First-principles data

an optimally tuned hybrid with spin-orbit coupling gives Mg2OSe [Pmmn] a theoretical E_gap of 4.45 eV.
DFT (r2SCAN) predicts that the ScV2C2(10-14) surface [R-3m] has a surface energy γ of 1.89 J/m^2.
r²SCAN+rVV10 gives Li2Cr2O7 [P2_1/c] a total magnetic moment per atom of 0.00 μB per atom.
DFT (r2SCAN) gives the CrMn7Si2B3(001) surface [Pmmn] a molecular N2 adsorption energy (DFT, r2SCAN) of -0.80 eV.
a search for surface states (r²SCAN+rVV10) gives Cu2MgSiSe4 [I-42m] a theoretical total extent of surface states into the band gap of 0.00 eV, a theoretical intrusion of filled surface bands into the bulk gap of 0.00 eV and a theoretical band gap narrowing due to unoccupied surface states of 0.00 eV.
r²SCAN+U+rVV10 predicts that Cr5Si2O12 [P-1] has a volume of 10.5 Å3/atom.
r²SCAN+rVV10 predicts that GdIn6GaSe20 [P1] has a bulk modulus K of 19 GPa.
DD-r²SCANH with spin-orbit coupling gives Pb2CdS3 [P3m1] a DD-r²SCANH direct–fundamental gap difference Eg,dir − Eg of 0.16 eV.
DFT (r2SCAN) gives Ti8SnO [C222_1] a volume of 16.3 Å3/atom.
r²SCAN+U predicts that the Cu3Ge2Ta2O12(210) surface [Pn-3] (remark: may be polar) has a surface energy γ of 1.60 J/m^2.
r²SCAN+U predicts that orthorhombic CuGeO3 has a total magnetic moment per atom of 0.00 μB per atom.
DFT (r2SCAN) gives YAl3C3 [P-31m] an E_form of -0.28 eV/atom.
hybrid DFT (HSE06) predicts that ordered Cd0.5Zn0.5F2 [I4_1/a] has a theoretical E_gap of 5.89 eV.
r²SCANh gives Mg11InSe4S8 [P1] (treated as non-magnetic) an E_form of -1.50 eV/atom.
r²SCAN+rVV10 predicts that AgReTe4 [P21/c] has a volume of 25.2 Å3/atom.
As measured, Mn2As (Cu2Sb (C38) type, P4/nmm) has an ordered moment of 3.5 μB (for Mn, 298 K, B site, neutron diffraction). DFT (r2SCAN) predicts that Mn2As [P-43m] has a highest magnetic moment on any atom of 4.03 μB, a magnetisation μ0M of 0.22 T and an abs(P(EF)) of 51 %.
r²SCAN+rVV10 gives CoAsS [P213] a bulk modulus K of 148 GPa.
r²SCAN+rVV10 with independent particles and G0W0's gap, where absorption reaches 1 per μm gives Ga5O6N [C2/m] (gap: G0W0, wavelength: 589, thickness: 500) (remark: by direct transitions alone, 0.13 eV above the indirect gap) a photon energy at which the absorption coefficient reaches 1 μm⁻¹ of 4.41 eV.
DFT (r2SCAN) gives the Rh2Ir2Si3As(100) surface [Pc] (remark: on the Si side of (100), O next to Si, H to Ir) an Ea(H2O* dissociation, r2SCAN) of 0.20 eV, an EFS(H2O dissociation, adjacent fragments, r²SCAN) of -1.83 eV and a TS energy for H2O bond scission calculated with the r2SCAN meta-GGA of -0.5 eV.
hybrid DFT (HSE06) predicts that LiZn2GaO4 [Pmn2_1] has a theoretical E_gap of 3.73 eV.
hybrid DFT (HSE06) predicts that Li2MgO2 [P4_2/nmc] has an E_form of -2.17 eV/atom.
DFT (r2SCAN) gives Sc2TaN3 [Pnma] a shear modulus of 187 GPa and a Young's modulus of elasticity of 454 GPa.
the study of a defect (r²SCAN, along one configuration coordinate) predicts that S-site P (P_S) in ordered Mg0.5Cd0.5BeS2 [C222_1] has a total Huang-Rhys (HR) factor of the defect centre of 10.1 and a room-temperature linewidth of the acceptor emission band of 0.42 eV.
DFT (r2SCAN) gives Co6NbTe4 [P4/mmm] a highest magnetic moment on any atom of 1.80 μB, a magnetisation μ0M of 0.00 T, an abs(P(EF)) of 0.00 % and an energy of the lowest non-ferromagnetic order relative to the ferromagnetic state of -27 meV per magnetic atom.
r²SCAN+rVV10 predicts that AcAt3 [P63/m] has a volume of 45.2 Å3/atom.
a learned potential, on slabs that it relaxed and DFT didn't gives O3-type NaFeO2 a Wulff-averaged surface energy from slabs optimized by a machine learning interatomic potential without DFT relaxation of 0.80 J/m^2, a Wulff area fraction of the main facet family from slabs relaxed with a machine-learning potential but not with DFT of 98 %, a flatness of the equilibrium crystal shape from slabs relaxed with a machine-learning potential rather than DFT of 1, an equilibrium crystal shape (ECS) elongation from MLFF-relaxed slabs without DFT relaxation of 1.07 and a sphericity of the equilibrium crystal shape from slabs relaxed with a machine-learning potential rather than DFT of 0.81.
DFT (r2SCAN) predicts that NaTeOF5 [P1] has an EST (hole) of 1.45 eV and a hole polaron level depth (ε_pol − E_VBM) of 3.04 eV.
DFT (r2SCAN) predicts that K2Ba3O4 [R-3m] has a theoretical E_gap of 2.71 eV.
In the lab, MoS2 (P63/mmc) shows an electronic permittivity of 6.25 (2H, single crystal, along c, 298 K, infrared reflectance). DFT (r2SCAN) predicts that molybdenite (MoS2) [P6_3/mmc] has a clamped-ion permittivity ε∞ computed with the r2SCAN functional of 11.74.
DFT (r2SCAN) predicts that Zr2Sb2N [P-3m1] has a calculated density of 6.87 g/cm^3, an energy relative to competing phases of 193 meV per atom, an E_coh of 5.22 eV/atom and a Fermi-level density of states of 0.39 per eV per atom.
DFT (r2SCAN) gives scheelite-type ScVO4 [I41/a] an E_form of -3.11 eV/atom.
DFT (r2SCAN) predicts that the WPt3(100) surface [Pmmn] has a work function φ of 5.37 eV.